Q: What does PBEsol give for a neutral vacancy on the Ga sublattice (VGa) in AuGa₃Mg₃Pd₂ [P6̄2m, No. 189] (27-atom cell, μi = μi(pure element)) (remark: doubtful)?
A: The formation energy is 1.27 eV.

Task: estimate the r2SCAN+rVV10 result for a neutral Br vacancy in KIn2ClBr2 [I4/mmm] (30-atom cell, from the pure elements) (remark: doubtful: it includes the strain energy of another functional's geometry).
Answer: formation energy 3.19 eV

Task: estimate the HSE06 result for cubic tin dioxide [Pa3̄, No. 205].
Answer: calculated maximum gap around the Fermi energy 2.569 eV and calculated highest occupied to lowest unoccupied eigenvalue gap 2.569 eV
Experiment gives SnO2 (P42/mnm) a band gap of 3.5 eV (n-type electrode).

Task: estimate the rev-vdW-DF2 result for the (110) facet of MoNb₃Ru₂ [P4/mmm, No. 123] (t_film = 9.0 Å).
Answer: work function 4.75 eV

Q: What does PBEsol give for the (112̄0) facet of AgAl₃Ni₂ [P3m1, No. 156] (t_film = 5.6 Å)?
A: The surface formation energy is 1.52 J/m².

Task: estimate the PBEsol result for CaMg₆Zn₆ [P6/mmm, No. 191].
Answer: bulk modulus B0 54 GPa

Q: What does PBEsol give for the (110) facet of AsCu₈ [I4/mmm, No. 139] (t_film = 10.8 Å)?
A: The density of electronic states g(E) within roughly 0.2 eV on either side of the Fermi level is 0.336 states/eV per atom.

Task: estimate the HSE06 result for Ga2Al6N6AsP [Cm] (remark: doubtful: it includes the strain energy of another functional's geometry).
Answer: heat of formation -0.86 eV per atom